Calculated properties

Within rev-vdW-DF2, MoSnTe4 (P3m1, No. 156) is found to have an energy of formation of 0.01 eV per atom.
ordered PbSe0.5Te0.5 (R-3m, No. 166) ((0001) biaxial strain, ε = +1%) was studied in DFT (PBEsol) (remark: without LO-TO splitting), where its top optical phonon equals 121 cm⁻¹.